First-principles data

Crystal  Symmetry  System  Functional  Remark  Result
gas-phase reaction SiCl4 + H2O → SiCl3(OH) + HCl  -  -  ωB97M(2)//PBE0-D3(BJ)  not checked against measurements; the barrier from the reactants' complex may be much higher  H$_{TS}$ − ΣH(separated reactants) at 298 K, one step 93.2 kJ/mol
wurtzite AlN with Sc on 27.1% of the cation sites  -  stress-free, one quasi-random Al35Sc13N48 cell  GGA-PBEsol  the same calculation in r2SCAN+rVV10 missed its lab check  ε$_{xx}$^∞ (x ⊥ c) 5.25; ε$_{∞}$,∥ 5.53
bulk ZnO (P63mc) in which fluorine occupies 6.25% of the oxygen positions (impurity density 2.6×10²¹ cm⁻³)  -  non-SOC calculation, ordered array of neutral impurities, host at its undoped r2SCAN lattice constants  HSE06 on r2SCAN geometries  this method missed its lab check  rigid-band blue shift of the absorption edge of the undoped host at the same electron density 1.999 eV; optical effective mass of the undoped host in the rigid-band approximation at the same electron concentration 0.550 mₑ; rigid-band unscreened plasma energy of the pristine host at equal electron density 2.57 eV
gaseous Ga(AsH3)⁻  -  triplet, anion of: (arsine)gallium  r2SCAN-D4//ωB97X-D3(BJ)  the singlet is spin-contaminated, so the true gap is probably about twice this  E(singlet) − E(triplet) 0.12 eV
bare C54-TiSi2(001)  -  F atom (bonded to H, and to Ti of the surface) of intact adsorbed HF, coverage 0.64 per nm²  r2SCAN ΔSCF on r2SCAN+rVV10 geometries  not checked against measurements; the thin slab distorts; the surface is metastable, as it has a lower form  chemical shift of the fluorine 1s binding energy relative to fluorine bonded to hydrogen in HF vapour, corrected by adding the work function of the adsorbate-free surface -3.77 eV; ΔBE_initial(F 1s) vs. F bonded to H in HF(g), with Φ of the adsorbate-free surface added 0.94 eV; final-state contribution to the F 1s core-level shift relative to F bonded to H in gas-phase HF, with the work function of the adsorbate-free surface added -4.71 eV
H_i point defect near the interface of a-HfO$_{2}$ on a-InGa$_{3}$Zn$_{2}$O$_{8}$  -  d = 6.0 Å from interface 2 into a-HfO$_{2}$, bonding: 1 O (q = +1), 2 Hf (q = -1)  HSE  one site in one model; one charge is only metastable; not converged with the cell's size; this method missed its lab check; includes rebonding  E − E$_{V}$ of amorphous InGa$_{3}$Zn$_{2}$O$_{8}$ for the vertical 0 → +1 transition 0.31 eV; reorganisation energy released in charge state +1 after vertical charge transition from 0 5.30 eV; mass-weighted displacement ΔQ between charge states +1 and 0 15.9 amu^½ Å
bare Ag(111)  -  ordered monolayer of the thiol C6H5F9S (R-SH → RS* + ½ H2, R = 1H,1H,2H,2H-perfluorohexyl)  optB88-vdW on rev-vdW-DF2 geometries  this kind of calculation missed its lab check; without the metal adatoms that real thiolates bind  energetically most favorable coverage on a per-molecule basis (out of 2.32, 2.78 and 3.47) 2.32 molecules/nm²
CuAu-ordered Ga$_{0.5}$Al$_{0.5}$As  -  In$_{Al}$ center, chemically ordered alloy  HSE  -  nearest-neighbour In–As distance, charge state 0 2.58 Å; off-center displacement of In (charge state 0) 0.01 Å
reaction Ni(tmeda)Cl2* + SiCl3* → Ni(tmeda)Cl* + SiCl4* on Ni/Si-terminated NiSi(111)  -  tmeda: tetramethylethylenediamine  optB88-vdW//rev-vdW-DF2  the same calculation in rev-vdW-DF2 missed its lab check; the path may rise further; only an estimate, as no saddle converged  E$_{act}$ vs. separately adsorbed reactants 0.50 eV
Cu in place of one Ir atom 1.8 Å below the Ir(100) surface  -  -  BEEF-vdW on rescaled rev-vdW-DF2 geometries  the same calculation in rev-vdW-DF2 missed its lab check on pure metals; the real surface reconstructs, unlike this one  ΔE$_{sub}$ (Cu from Cu(s), Ir to Ir(s)) 0.53 eV; segregation energy relative to the equivalent site 3.8 Å below the surface (negative if this site is favored) 0.04 eV
Pt$_{5}$AgSi  P4/mmm  -  r²SCAN  not checked against measurements  Pt s contribution to the projected density of states at the Fermi level 8 %; Pt p-state weight in the summed PDOS at E$_{F}$ 4 %; PDOS_Pt-d(E$_{F}$)/ΣPDOS(E$_{F}$) 74 %; Ag s contribution to the projected density of states at the Fermi level 1 %; PDOS_Ag-d(E$_{F}$)/ΣPDOS(E$_{F}$) 5 %; Si s contribution to the projected density of states at the Fermi level 1 %
beta-Si3N4  P63/m  Fe on Si's site, charge -2, spin 2, about Cs symmetry, nucleus: Fe with 4 N at 1.95 to 1.97 Å, part of the defect and with the most spin  HSE  transition-metal guests' couplings missed their lab check; the orbital term is left out, and may be large  isotropic component of the ⁵⁷Fe A tensor -14.7 MHz; b(⁵⁷Fe) in A∥ = a + 2b -5.48 MHz
amorphous In-Ga-Zn oxide (In:Ga:Zn = 1:1:2)  -  O atom (bonded to 1 Ga and 3 Zn; 3.55 Å from the defect) at interstitial H (charge +1; as a hydroxyl; nearest metals Zn at 2.5 Å, Zn at 2.6 Å, Zn at 2.6 Å, Zn at 2.9 Å and Zn at 3.0 Å)  LAK on r2SCAN geometries  such values missed their lab check; a learned potential made the glass; includes a lasting rearrangement of the glass  ¹⁷O QCC (C_Q) -1.47 MHz
hydroxylated monoclinic HfO$_{2}$($\bar{1}$11) surface (2.3 terminal OH/nm², 2.3 bridging OH/nm²)  -  surface Hf atom (bonded to 6 O, and to F of the adsorbate; 1.9 Å below the adsorbate-free surface's top heavy atom) beside intact adsorbed hexafluorobutadiene, coverage 0.76 × 10¹⁴ cm⁻²  PBEsol ΔSCF on r2SCAN+rVV10 geometries  its lab check passed, but had no case like this; a bond of the surface opens; less sure for a transition metal in a compound  Hf 4f7/2 relative binding energy (substrate line set to zero) 0.19 eV
gas-phase ion-pair formation e⁻ + CH2OMe → CH3OCH⁺ + H⁻ + e⁻  -  parent molecule: methoxymethyl radical  CCSD(T)//ωB97X-D3(BJ)  not checked against measurements  0 K thermochemical threshold energy 10.93 eV
amorphous MoO$_{3}$ with 4.1 OH/nm² (model of the native oxide on Mo)  -  reaction O-H* + HfCl4 → O-HfCl3* + HCl, at a gas pressure of 10 Pa, in a 1.46 nm² simulation cell  transition-state theory on r2SCAN+rVV10  not checked against measurements; one patch of a glass that a learned potential made  Arrhenius activation energy for desorption of the gaseous product at 250 °C 0.52 eV; lg(A/s⁻¹), desorption of the gaseous product, T = 250 °C 15.6; log10 of the rate coefficient for desorption of the gaseous product in s⁻¹ at 250 °C 10.5
aqueous cleavage of the Si-O bond of Si(OH)-O at a bridgehead of the cage Si(OSiH2O)3SiH (a cluster model of SiO2) by F⁻  -  associative pathway, 3 additional explicit waters, etchant concentration 1 mol/L  PBE0-D3(BJ)/SMD//B3LYP-D4  this method missed its lab check; the change with temperature is unreliable  decadic logarithm of the Eyring–Polanyi rate per bond in s⁻¹ at 80 °C with etchant at 1 mol dm⁻³ 2.2
Al$_{2}$Lu  Fd$\bar{3}$m  Lu_Al–Al_i complex, most stable configuration found  r²SCAN  -  ΔV$_{rel}$, 96-site supercell 40.7 Å^3
gas-phase dissociation HfEtCl2 → HfCl2 + C2H5  -  -  ωB97M-V//ωB97X-D3(BJ)  not checked against measurements  bond dissociation energy (BDE) at 0 K 2.78 eV
antipolar Pbca ZrO$_{2}$ (001) slab in vacuum (4 cation layers)  -  clean slab, indexed to a 10.1 × 5.3 × 5.1 Å bulk cell  r2SCAN+rVV10  not checked against measurements; it may have no barrier to the lower form; only metastable  mean metal–ligand bond distance ⟨d⟩ in metal layer 1 numbered from the surface and averaged over the two faces 2.065 Å; mean metal–ligand bond distance ⟨d⟩ in metal layer 2 numbered from the surface and averaged over the two faces 2.148 Å
acid dissociation [TeO(OH)$_{5}$]⁻ ⇌ [TeO$_{2}$(OH)$_{4}$]²⁻ + H⁺ in aqueous solution  -  -  PBE0-D3(BJ)/SMD//B3LYP-D4 with 12 explicit outer waters  the same calculation in ωB97M-V/SMD missed its lab check; the method's mean absolute error on like measurements is 2.2 log units  pKa value at 25 °C 9.9
methyl-terminated amorphous SiO$_{2}$ with residual OH (2.8 Si-CH$_{3}$ and 1.4 OH per nm²), a model of SiOCH  -  reaction O-H* + SiMe(NMe2)3 → O-SiMe(NMe2)2* + HNMe2 (SiMe(NMe2)3 = tris(dimethylamino)(methyl)silane), 1.45 nm² surface unit cell  HSE06-D3(BJ)//r2SCAN+rVV10  not checked against measurements; one patch of a glass that a learned potential made; the slab may have a lower form  ΔE$_{rxn}$ (separated reactants → adsorbed products) -1.63 eV; reaction energy from the separated reactants to the separated products -1.25 eV; byproduct desorption energy, E$_{des}$ 0.38 eV
Ti(NH$_{3}$)Cl$_{3}$* dissociation into TiCl$_{3}$* and NH$_{3}$* on the N/Ti-terminated TiN(100) surface  -  -  harmonic transition-state theory on r2SCAN+rVV10//rev-vdW-DF2  the same calculation in rev-vdW-DF2 missed its lab check on barriers; a lower minimum than the products' lies just after the saddle  log10 of the reverse rate constant in s⁻¹ at 300 °C, per site at unit coverages 9.1
amorphous In-Zn oxide (In:Zn = 1:1)  -  O atom (neighbours In at 2.05 Å (which has 5 O), In at 2.09 Å (5 O), In at 2.18 Å (6 O); 2.54 Å from the defect) at an O vacancy (charge 0; the missing O was bonded to 4 In; nearest metals In at 1.9 Å, In at 2.1 Å, In at 2.2 Å, In at 2.4 Å and Zn at 3.5 Å)  r2SCAN ΔSCF  not checked against measurements; a learned potential made the glass; it may ionize in a larger cell  O 1s BE shift vs. mean O BE of the defect-free film -0.11 eV
gallium-doped wurtzite Al$_{0.67}$Sc$_{0.33}$N (50% of cation sites)  -  zero external stress, random alloy modelled by one Ga$_{24}$Sc$_{16}$Al$_{8}$N$_{48}$ SQS, no domain walls  r2SCAN+rVV10  this method missed its lab check  piezoelectric tensor component d$_{33}$ 14.2 pm/V; piezoelectric tensor component d$_{31}$ -5.5 pm/V; piezoelectric tensor component d$_{15}$ -3.2 pm/V; effective d33,f of a film clamped by its substrate, along c 8.14 pm/V
amorphous In-Ga oxide (In:Ga = 1:1)  -  Ga atom (bonded to 4 O; 2.99 Å from the defect) at an O vacancy holding one H (charge +1; as H on metal; the missing O was bonded to 3 In and 1 Ga; nearest metals Ga at 1.8 Å, In at 2.3 Å, In at 2.4 Å, Ga at 3.2 Å and In at 3.3 Å)  LAK on r2SCAN geometries  such values missed their lab check; a learned potential made the glass  C_Q (e²qQ/h) of ⁷¹Ga 9.9 MHz
F_O in amorphous In-Ga-Zn-O (In:Ga:Zn = 2:3:1)  -  at the oxygen site whose three bonds to indium measured 2.05, 2.08 and 2.11 Å before defect formation  r²SCAN  a learned potential made the glass; not checked against measurements; one site in one model; the ion has left its site, so it's more like an interstitial near a neutral vacancy  transition level ε(+/-) measured down from the CBM -1.10 eV
InP  F$\bar{4}$3m  uniaxial tension along [100] superimposed on a constant hydrostatic pressure of 8 GPa, other stress components relaxed, stress and strain relative to the hydrostatic state  GGA-PBEsol  not checked against measurements; in r2SCAN an instability sets in before the peak  ideal tensile strength (ITS, first local maximum in true stress) 20.3 GPa; nominal tensile strain at the stress maximum 28.7 %
the aqueous cleavage of the Si-O bond of Si(OH)F2-OSiH3 (a cluster model of SiO2) by HF2⁻ with NH4⁺  -  3 further explicit waters, etchant at 1 mol/L, its parts already together, an alternative to the lowest path found, associative path  ωB97M-V/SMD//B3LYP-D4  this method missed its lab check  ΔG‡ at 25 °C (maximum rise in G from the reactants or any prior minimum) 40.0 kJ/mol
model native oxide of W: a-WO$_{3}$, 4.1 OH nm⁻²  -  reaction O-H* + MoCp2H2 → O-MoH2(C5H5)* + CpH (MoCp2H2 = bis(cyclopentadienyl)dihydridomolybdenum), at a gas pressure of 10 Pa, in a 1.46 nm² simulation cell  transition-state theory on r2SCAN+rVV10  not checked against measurements; one patch of a glass that a learned potential made  Arrhenius activation energy for desorption of the gaseous product at 250 °C 1.19 eV; lg(A/s⁻¹), desorption of the gaseous product, T = 250 °C 19.0; log10 of the rate coefficient for desorption of the gaseous product in s⁻¹ at 250 °C 7.5
bare W(110)  -  HfI4 adsorbed on a full inhibitor layer of bis(dimethylamino)dimethylsilane (bound by SiMe2(NMe2)2 → SiC4H12N* + C2H6N*; 1.3 per nm²), 1.48 nm² cell  transition-state theory on optB88-vdW//r2SCAN+rVV10  not checked against measurements; it binds more strongly between the inhibitors; with estimated vibrations  150 °C rate constant for desorption as the intact molecule, as log10(k/s⁻¹) 10.9; 250 °C rate constant for desorption as the intact molecule, as log10(k/s⁻¹) 12.2
diffusion of the interstitial C along the Σ5 (310)[001] symmetric tilt grain boundary in CsCl-type NiAl  -  -  r²SCAN  not checked against measurements  migration barrier along [001] 0.54 eV; migration barrier along [1$\bar{3}$0] 1.89 eV; migration barrier along the easiest direction, referenced to bulk 0.11 eV; migration barrier in the easiest direction minus the bulk's, plus the segregation energy -1.89 eV